Calculated properties

Q: What does MACE-MPA-0 (machine-learned potential) give for the (10-10) surface of NbMo<sub>6</sub> [R-3, rhombohedral] (6.8 Å film)?
A: The surface energy is 2.96 J m⁻².

Task: estimate the BEEF-vdW result for the (100) surface of Ca2Pt2In [C2/c] (9.7 Å film) (remark: doubtful: it includes the strain energy of another functional's geometry).
Answer: surface energy 0.92 J m⁻²

Task: estimate the PET-OMat-S (machine-learned potential) result for the (001) surface of EuIrSn<sub>2</sub> [Cmcm, orthorhombic] (11.2 Å film).
Answer: surface energy 0.87 J m⁻²

Task: estimate the r2SCAN+D3(BJ)-ATM result for the (10-10) surface of MgPdF<sub>6</sub> [R-3, rhombohedral] (7.2 Å film).
Answer: surface energy 1.43 J m⁻²

Q: What does MACE-MPA-0 (machine-learned potential) give for the (100) surface of BaZrN<sub>2</sub> [P4/nmm, tetragonal] (10.3 Å film)?
A: The surface energy is 0.98 J m⁻².

Q: What does HISS give for the (110) surface of Ir<sub>5</sub>Pt [P4/mmm, tetragonal] (7.7 Å film) (remark: doubtful: it includes the strain energy of another functional's geometry)?
A: The surface energy is 3.48 J m⁻².

Task: estimate the r²SCAN result for the (010) surface of NaO [Immm] (4.8 Å film).
Answer: surface energy 0.52 J m⁻²

Task: estimate the MACE-MPA-0 (machine-learned potential) result for the (110) surface of Ga2AsSb [I-42d] (6.3 Å film).
Answer: surface energy 0.48 J m⁻²

Q: What does HSE06 give for the (100) surface of Au<sub>5</sub>Ag<sub>2</sub>Al [Pbam, orthorhombic] (14.0 Å film) (remark: doubtful: it includes the strain energy of another functional's geometry)?
A: The surface energy is 0.94 J m⁻².

Q: What does r2SCAN+rVV10 give for the (001) surface of LiCrGe<sub>2</sub>O<sub>6</sub> [C2/c, monoclinic] (10.2 Å film)?
A: The surface energy is 1.49 J m⁻².

Task: estimate the r²SCAN result for the (010) surface of BaSbAs [P2<sub>1</sub>/m, monoclinic] (6.4 Å film).
Answer: surface energy 0.61 J m⁻²

Task: estimate the HSE12s result for the (111) surface of IrRh<sub>3</sub> [Pm-3m, cubic] (4.4 Å film) (remark: doubtful: it includes the strain energy of another functional's geometry).
Answer: surface energy 2.38 J m⁻²

Q: What does N12 give for the (101) surface of V<sub>8</sub>Mo [I4/mmm, tetragonal] (11.3 Å film) (remark: doubtful: it includes the strain energy of another functional's geometry)?
A: The surface energy is 2.88 J m⁻².

Q: What does LDA give for the (10-11) surface of hexagonal close-packed titanium (19.8 Å film) (remark: doubtful: it includes the strain energy of another functional's geometry)?
A: The surface energy is 2.15 J m⁻².
In the lab, Ti (P63/mmc) shows a mean surface energy of 1.7 J/m².

Q: What does vdW-DF2 give for the (010) surface of TaMn<sub>2</sub>B<sub>4</sub> [Immm, orthorhombic] (7.8 Å film) (remark: doubtful: it includes the strain energy of another functional's geometry)?
A: The surface energy is 2.81 J m⁻².

Task: estimate the SCAN result for the (001) surface of alpha-cristobalite SiO2 [P41212] (10.6 Å film) (remark: doubtful: it includes the strain energy of another functional's geometry).
Answer: surface energy 2.18 J m⁻²
As measured, SiO2 (phase not stated) has a mean surface energy of 0.2577 J/m² (powder, filler surface in air, sum of dispersion and polar components, gravimetric wetting measurement).

Task: estimate the MACE-MPA-0 (machine-learned potential) result for the (001) surface of Au<sub>2</sub>Cu [I4/mmm, tetragonal] (11.0 Å film).
Answer: surface energy 0.65 J m⁻²

Q: What does HSE06 give for the (100) surface of ordered InSe<sub>0.5</sub>S<sub>0.5</sub> [P2/m, monoclinic] (9.3 Å film) (remark: doubtful: it includes the strain energy of another functional's geometry)?
A: The surface energy is 0.46 J m⁻².

Q: What does EAM (force field) give for the (11-20) surface of Fe<sub>2</sub>Co<sub>2</sub>Ni [R3m, rhombohedral] (4.9 Å film)?
A: The surface energy is 2.02 J m⁻².

Q: What does PET-OMat-S+D3(BJ) (machine-learned potential) give for the (11-20) surface of Na5HCl4 [R-3m] (7.8 Å film)?
A: The surface energy is 0.46 J m⁻².

Q: What does r²SCAN give for the (010) surface of Pt<sub>5</sub>NiGeSi<sub>2</sub> [Amm2, orthorhombic] (5.8 Å film)?
A: The surface energy is 1.71 J m⁻².

Task: estimate the SevenNet-l3i5 (machine-learned potential) result for the (110) surface of Ti<sub>2</sub>W [I4/mmm, tetragonal] (9.0 Å film).
Answer: surface energy 1.83 J m⁻²

Task: estimate the PBEsol result for the (110) surface of Ta<sub>2</sub>Ni<sub>2</sub>GeSi [Pmc2<sub>1</sub>, orthorhombic] (9.8 Å film).
Answer: surface energy 2.81 J m⁻²

Q: What does PET-MAD-S 1.6 (machine-learned potential) give for the (110) surface of TiAuAl [I4mm, tetragonal] (10.4 Å film)?
A: The surface energy is 1.51 J m⁻².